Simulation summary

1. YSeF [P21/m]: HSE06 calculated band gap 3.05 eV
2. monoclinic CdCa5O6 [C2/m]: r2SCAN 11 component of the elastic stiffness tensor in Voigt notation 221 GPa, 12 component of the elastic stiffness tensor in Voigt notation 70.9 GPa, 13 component of the elastic stiffness tensor in Voigt notation 70.8 GPa, 22 component of the elastic stiffness tensor in Voigt notation 222 GPa, 23 component of the elastic stiffness tensor in Voigt notation 71.1 GPa, 33 component of the elastic stiffness tensor in Voigt notation 221 GPa
3. CsCuPaTe3 [Cmcm]: r2SCAN+rVV10 CBM effective mass 7.40 m_0
4. orthorhombic SnGe2TeSe2 [Cmc2_1]: r2SCAN+rVV10 in-plane electron mass 0.48 m_0, electron DOS mass mde 1.9 m_0, conduction band effective density of states Nc at 300 K 6.4e+19 cm⁻³, energy of the next conduction band above the lowest one 0.00 eV, hole mass 0.14 m_0, effective mass of holes within the layers 0.096 m_0